Simulation summary

r2SCAN ΔSCF run on β-Si3N4 in P63/m, B on Si's site next to a vacancy of N, charge +2, on the N site with 3 Si at 1.73 Å, atom: N with 1 B at 1.47 Å and 2 Si at 1.76 Å, 1.5 Å from the defect (remark: such values missed their lab check) finished: N 1s core-level shift relative to the same site in the perfect crystal = 1.09 eV, N 1s BE shift referenced to the mean over N sites in the pristine host = 1.19 eV, N 1s initial-state CLS vs. the equivalent site in defect-free bulk = 1.14 eV, final-state contribution to the N 1s core-level shift relative to the same site in the perfect crystal = -0.05 eV
PBEsol on r2SCAN+rVV10 geometries run on HfO₂(001) thin-film capacitor (polar Pca21 phase, NiO₂-terminated LaNiO₃(001) electrodes, short-circuited), 8 cation planes thick, cubic perovskite LaNiO3 strained to fit the film, abrupt single-domain model, polarization counted from cubic fluorite (remark: the same calculation in r2SCAN+rVV10 missed its lab check; the electrode is strained by up to 6.6%; an electrode reconstructed; a band edge is near the Fermi level in r2SCAN+rVV10, so carriers may spill into the film; includes any change in the interface's bonding) finished: Φn(P away from electrode) − Φn(P toward electrode) = 0.22 eV
r2SCAN + Landauer transport run on the (33-67)[1-100] symmetric tilt grain boundary in hcp Ru (remark: this method missed its lab check; may not be converged) finished: areal resistance = 0.553 fΩ m², mean electron reflection probability = 48.6 %, area-normalized Landauer conductance = 0.8788 ×10¹⁵ S/m²
HSE06 run on β-Ga₂O₃ in C2/m, Co(Ga) defect, charge -1, spin 3/2, on the Ga site with 6 O at a mean 2.00 Å, about Cs symmetry, nucleus: Ga with 4 O at 1.81 to 1.87 Å, 3.34 Å from the atom with the most spin, mean of 2 alike (remark: the isotropic part lacks core polarization) finished: principal value of A(⁶⁹Ga) closest to zero = 1.91 MHz, gallium-69 hyperfine parameter along the principal axis of second-strongest coupling = 2.57 MHz, principal value of A(⁶⁹Ga) with the greatest magnitude = 3.38 MHz
r2SCAN on r2SCAN+rVV10 geometries run on hydroxylated monoclinic HfO₂(1̄11) surface (2.3 terminal OH/nm², 2.3 bridging OH/nm²), C atom (in C5HF6O2; bonded to O and 2 C; one of 2 alike) of reacted hexafluoroacetylacetone (enol) (split into C5HF6O2 (on Hf) and H (on O)), areal coverage of 0.76 per square nanometer (remark: other products may be lower; less sure, as electrons probably drifted into a level that the hole pulls down) finished: Bader atomic charge q(C) in the core-hole final state, hole charge counted = -0.19 e, Bader electrons gained by the adsorbate upon core-hole creation (overestimates the charge transfer) = 0.24
harmonic transition-state theory on rev-vdW-DF2 run on CH₃C(O)CHCHCHCH(a) → CH₂C(O)CHCHCHCH(a) + H(a) on the Ir(211) facet (remark: this method missed its lab check on barriers) finished: log10 of the forward rate coefficient in s⁻¹ at 200 °C = 8.9, log10 of the forward rate coefficient in s⁻¹ at 300 °C = 9.5, log10 of the forward rate coefficient in s⁻¹ at 400 °C = 10.0, log10 kb (s⁻¹ per site, unit coverages) at 300 °C = 3.5
rev-vdW-DF2 run on Al(CH₃CH(CH₂)CH₃)2Br → Al(CH₃CH(CH₂)CH₃)2 + Br (all species adsorbed, Al₃Ti(110), Al termination) finished: d(Al–Br) at the transition state for the bond being cleaved = 3.15 Å, rigid-slab imaginary frequency at the first-order saddle point, given as a positive number = 36 cm^-1, q_Bader(ads) at the TS = -1.13 e, zero-point energy correction to the forward activation energy = -0.01 eV
HSE06 run on 4H-SiC in P63mc, vacancy of Si next to interstitial O, in its lowest form at each charge (remark: not checked against measurements) finished: relaxation volume in charge state -1 with the Fermi level at the valence band maximum = 1.3 Å^3, Ω_rel for q = -1 with EF at the conduction-band minimum = 0.9 Å^3, biaxial strain coefficient of the formation energy ((001) plane, tensile strain positive) in charge state -1, Fermi energy at the valence-band maximum = 113 meV/%, rate of change of the formation energy with uniaxial-stress tensile strain along [100], q = -1, Fermi energy at the valence band edge, lowest value over orientations = -19 meV/%, max ∂E_form/∂ε for [100] uniaxial stress, tension positive, maximum taken over orientations, charge state q = -1, εF = VBM = 172 meV/%
PBE0-D3(BJ)//ωB97X-D3(BJ) run on entrance complex for the ScCl₂ + SiH₃Cl abstraction channel of the gas-phase ScCl₃ + SiH₃ reaction, spin-1/2 state (remark: not checked against measurements) finished: ΔH(298 K) relative to separated reactants = -52.9 kJ mol⁻¹
rev-vdW-DF2 run on CHCHCHCHCCHCHCH(ads) on Al-terminated CuAl₂(001), θ phase finished: minimum adsorbate–surface C–Al distance = 2.01 Å, longest C–C bond in the adsorbed species = 1.48 Å
r2SCAN run on H at the coincidence interface of Ir(111) with O-terminated α-quartz SiO2(0001), most stable site, one solute atom per 0.83 nm², matched at 13:4 surface cells, rotated by 13.9°, SiO2 strained by -0.4% and -0.4% (remark: an idealized interface, with no sites tried inside the SiO2; the partner has distorted) finished: distance between the hydrogen solute and its closest oxygen neighbor = 1.02 Å, H solute charge from Bader analysis = 0.68 e, Voronoi volume VV of solute H = 11.1 Å^3
LAK on r2SCAN geometries run on amorphous InGaZnO₄ generated with a cooling rate of 3 K/ps, Ga atom (bonded to 4 O at 1.80 to 1.88 Å), undefected host, quenched structure no. 5 (remark: such values missed their lab check; a learned potential made the glass; the sign means little, as η is near 1) finished: C_Q (e²qQ/h) of ⁷¹Ga = -10.7 MHz